Calculated properties

Task: estimate the r2SCAN+U result for MnTi3(PO4)6 [R3].
Answer: ΔEf -2.52 eV atom⁻¹

Q: What does r2SCAN+rVV10 give for SrCdAsI [R-3m]?
A: The ΔEf is -1.20 eV atom⁻¹.